Y2SbTe [P4/mmm], (110) surface, 12.2 Å film by GGA-PBEsol (remark: doubtful) => electronic DOS in a window of about ±0.2 eV centered on the Fermi energy 0.338 states/eV per atom
PtNi5Al6 [Pmmm], neutral O interstitial, 24-atom cell, from the pure elements by LDA (remark: doubtful: it includes the strain energy of another functional's geometry) => defect formation enthalpy ΔHf -2.26 eV
TbScGe [I4/mmm] by HSE12s => net magnetic moment μ 2.30 μ_B/atom
Mg3TiRh4 [P4/mmm], Pd substituting for Rh, 1 in 16 by r2SCAN+D3(BJ) => electronic DOS in a window of about ±0.4 eV centered on the Fermi energy 0.346 states/eV per atom
ordered Ta1.5Nb0.5Mn, film with its surfaces parallel to the (110) planes, film thickness ~9 Å, {110}-oriented with respect to the parent cubic axes, Co in place of the outermost Mn by GGA-PBEsol => mean nearest-neighbor separation 2.565 Å, thickness t measured between outermost atomic centres 6.917 Å, nearest-neighbor distance between a substituted site and the rest of the film 2.472 Å
orthorhombic Ag2 In3 Sn1 Zr2 [Fmmm, no. 69] by PET-OMat-S (machine-learned potential) => atomic volume 21.2 Å^3/atom
orthorhombic Ga2 Ge1 O5 [Pnnm, no. 58], Se at the O position (site 2 of 4), 1/20 substitution by HSE => a-axis lattice constant 8.573 Å, lattice constant b 8.218 Å, lattice parameter c 5.760 Å, average distance from the dopant site to its 3 nearest neighbors 2.424 Å, relative variation of the volume per atom 2.815 %
rhombohedral K1 Te2 Zr1 [R3m, no. 160], (11-20) slab, 8.1-Å-thick slab by HISS+SOC (remark: doubtful: it includes the strain energy of another functional's geometry) => surface energy σ 0.30 J m-2
tetragonal Cd3 Hg2 S4 Se1 [I-4m2, no. 119], (100) slab, 4.2-Å-thick slab by r2SCAN+D3(BJ) => VBM depth below vacuum 5.71 eV
tetragonal Mo5 Nb2 Ta1 [I4/mmm, no. 139], (100) slab, 11.2-Å-thick slab by GGA-PBEsol => theoretical Eg 0.00 eV
triclinic Au2 Cu13 [P-1, no. 2] by GGA-PBEsol => softest optical mode frequency at q = 0 (negative if unstable) 80.74 cm-1
Co2AuCuN [P4/mmm] by PBEsol+DMFT => highest long-lived on-site d-electron moment in the paramagnetic (PM) phase 1.025 μB, largest instantaneous d-shell moment m_inst 1.625 μB, quasi-particle mass in units of the bare band mass 3.804
TbCuSb2 [P4/nmm], (101) surface, 7.8 Å film by GGA-PBEsol => theoretical Eg 0.00 eV
Ba3SrHf2Se8 [Pm] by GGA-PBEsol => orientationally averaged effective hole mass (harmonic average) 1.110 m0
monoclinic As3 Ca2 Fe2 P1 Rh2 [C2, no. 5] by GGA-PBEsol => density 6.625 g cm⁻³, mean nearest-neighbor separation 2.464 Å, a-axis lattice constant 5.631 Å, lattice constant b 10.31 Å, lattice parameter c 5.640 Å, β (conventional cell) 90.33 degrees
tetragonal Cu1 Ga1 Y2 [P4/mmm, no. 123] by HSE => theoretical Eg 0.00 eV
orthorhombic B4 Ta3 [Immm, no. 71] by MGGAC => electronic DOS in a window of about ±0.4 eV centered on the Fermi energy 0.261 states/eV per atom
monoclinic Hf2 N4 Nb1 V1 [Cm, no. 8], (010) slab, 4.7-Å-thick slab by r²SCAN => work function Φ 3.55 eV
orthorhombic N6 O1 P4 [Pnnm, no. 58], As at the N position (3-fold site), 1/24 substitution by PBE0 => theoretical largest gap near EF 5.832 eV, theoretical energy gap between occupied and unoccupied states 5.832 eV
Ba3NbFe2O9 [P-3m1], Mn substituting for Fe, 1 in 4 by HSE => electronic DOS in a window of about ±0.4 eV centered on the Fermi energy 0.053 states/eV per atom, spin polarization near the Fermi level 99.99 %, total spin moment ms of the cell 17 μB, maximum site-projected spin moment 4.136 μB
Rh1 Y1 Zn1, film with its surfaces parallel to the (10-10) planes, film thickness ~12 Å, plane indexed on the ordered lattice, Pd replacing the outermost Rh atoms by GGA-PBEsol (remark: doubtful) => electronic DOS in a window of about ±0.2 eV centered on the Fermi energy 0.510 states/eV per atom
cubic plumbous chloride [Fm-3m, no. 225], neutral interstitial Cl, supercell size: 24 atoms, chemical potential limit: Pb-rich by HSE (remark: doubtful: it includes the strain energy of another functional's geometry) => defect formation enthalpy ΔHf 3.06 eV
tetragonal Cu4 P2 Sc1 [P42/mnm, no. 136], neutral Sc vacancy, 28-atom cell, μi = μi(pure element) by GGA-PBEsol => defect formation enthalpy ΔHf 3.44 eV
monoclinic Se1 Te1 Zr1 [C2/m, no. 12], two-dimensional crystal, thickness 1 layer by TM => electronic DOS in a window of about ±0.2 eV centered on the Fermi energy 0.134 states/eV per atom
monoclinic O1 S1 Sb2 Se1 [C2/m, no. 12], two-dimensional crystal, thickness 1 layer by HISS+SOC => theoretical minimum direct energy gap 2.768 eV
tetragonal Ag2 Ba1 Mg6 [P4/mmm, no. 123], neutral Mg antisite on the Ag site, 36-atom cell, μi = μi(pure element) by HSE (remark: doubtful: it includes the strain energy of another functional's geometry) => defect formation enthalpy ΔHf 0.54 eV
HfTiTe6 [P1] by HSE12s => theoretical Eg 0.00 eV
tetragonal Ce1 Ge2 Rh2 [I4/mmm, no. 139], (100) slab, 8.2-Å-thick slab by HSE (remark: doubtful: it includes the strain energy of another functional's geometry) => surface energy σ 1.55 J m-2
triclinic Fe4 Mo1 [P-1, no. 2] by r²SCAN (remark: doubtful) => atomic volume 12.4 Å^3/atom
TiSiNbGe3 [C2], (100) surface, 8.6 Å film by GGA-PBEsol => electronic DOS in a window of about ±0.2 eV centered on the Fermi energy 0.591 states/eV per atom
tetragonal Hf2 Sb1 [I4/mmm, no. 139] by LDA (remark: doubtful: it includes the strain energy of another functional's geometry) => ΔEf -0.44 eV/atom
tetragonal In3 Ni1 Sc4 [P4/mmm, no. 123], Ga at the In position (site 1 of 2), 1/12 substitution by GGA-PBEsol (remark: doubtful) => total spin moment ms of the cell 2.696 μB